crystal	case	functional	remark	zinc-67 quadrupolar coupling C_Q [MHz]
amorphous InGaZnO4	Zn atom (bonded to 4 O at 1.89 to 2.06 Å) (the lower in coupling of 2 such), defect-free, quenched sample 4	r2SCAN with semicore states	such values missed their lab check; a learned potential made the glass	-26.2